Simulation summary

We ran learned potential, on a structure that it relaxed and DFT didn't on the (110) surface of iron manganese silicide Fe2MnSi (#225) (slab: large) and found that its adsorption energy of N by a learned potential, on a structure that it relaxed and DFT didn't is -1.08 eV, its adsorption energy of O by a learned potential, on a structure that it relaxed and DFT didn't is -1.11 eV and its adsorption energy of N less that of O by a learned potential, on a structure that it relaxed and DFT didn't is 0.03 eV.
We ran learned potential, on a structure that it relaxed and DFT didn't on the (111) surface of manganese nickel silicide Mn3Ni2Si (#227) and found that its adsorption energy of N by a learned potential, on a structure that it relaxed and DFT didn't is -1.51 eV, its adsorption energy of O by a learned potential, on a structure that it relaxed and DFT didn't is -1.81 eV and its adsorption energy of N less that of O by a learned potential, on a structure that it relaxed and DFT didn't is 0.30 eV.
When the (10-2) surface of yttrium bismuth palladium selenide Y12Bi3PdSe8 (#12) is calculated with learned potential, on a structure that it relaxed and DFT didn't, the adsorption energy of N by a learned potential, on a structure that it relaxed and DFT didn't is -0.96 eV.
When the (10-1) surface of La6RuBi3Se2 (C2/m) is calculated with learned potential, on a structure that it relaxed and DFT didn't, the adsorption energy of N by a learned potential, on a structure that it relaxed and DFT didn't is -1.63 eV.